{"formula": "intermetallic CeGa", "sg": "Cmcm", "xc": "r²SCAN+SOC", "electronic DOS in a window of about ±0.2 eV centered on the Fermi energy [states/eV per atom]": 1.265, "largest local spin magnetic moment μ_spin [Bohr magnetons]": 0.917, "max. abs. orbital moment on a single atom [Bohr magnetons]": 0.189}
{"formula": "MnIrP (manganese iridium phosphide)", "sg": "P-62m", "xc": "DFT-LDA", "electronic DOS in a window of about ±0.2 eV centered on the Fermi energy [states/eV per atom]": 0.519, "spin polarisation of the electronic states near the Fermi level [%]": -68.93, "largest local spin magnetic moment μ_spin [Bohr magnetons]": 3.177}
{"formula": "bcc copper", "case": "at 2 GPa", "xc": "TM", "electronic DOS in a window of about ±0.2 eV centered on the Fermi energy [states/eV per atom]": 0.307, "mean magnitude of the group velocity on the Fermi surface [10⁵ m/s]": 10.80}
{"formula": "PdAgBr6 (palladium silver bromide)", "sg": "C2/m", "xc": "optB88-vdW", "electronic DOS in a window of about ±0.2 eV centered on the Fermi energy [states/eV per atom]": 0.450}
{"formula": "Au6Si (gold silicide)", "sg": "R-3m", "xc": "r2SCAN meta-GGA", "electronic DOS in a window of about ±0.2 eV centered on the Fermi energy [states/eV per atom]": 0.271}
{"formula": "In3B2Sb5", "sg": "I-4m2", "xc": "r2SCAN meta-GGA", "electronic DOS in a window of about ±0.2 eV centered on the Fermi energy [states/eV per atom]": 0.087}
{"formula": "ZrReS4 (zirconium rhenium sulfide)", "case": "two-dimensional (2D) nanosheet", "xc": "DFT (PBEsol)", "electronic DOS in a window of about ±0.2 eV centered on the Fermi energy [states/eV per atom]": 0.288}
{"formula": "CoNi2Ge4", "sg": "R-3m", "case": "on the lattice of PdNi2Ge4", "xc": "r2SCAN meta-GGA", "electronic DOS in a window of about ±0.2 eV centered on the Fermi energy [states/eV per atom]": 0.436}